First-principles data

Ta at the Σ17 (530)[001] symmetric tilt grain boundary in bcc Mo (substituting for Mo, 1.15 solute atoms per nm²) was studied in r2SCAN, where its minimum Ta–Mo separation equals 2.72 angstrom, its net Bader charge of the Ta solute atom equals 0.68 e and its dilation normal to the GB plane relative to the clean GB equals 0.02 angstrom.